Computed values

| crystal | symmetry | functional | shear modulus of elasticity [GPa] | Young's modulus E [GPa] |
|---|---|---|---|---|
| BiSc2Se | R-3m | r2SCAN+rVV10 | 46 | 115 |
| MgO3Te | Pnma | r2SCAN+U | 63 | 155 |
| CrSi2-type Ge2Ta | - | DFT (PBEsol) | 116 | 283 |
| AsCuMg | Pnma | r2SCAN meta-GGA | 41 | 106 |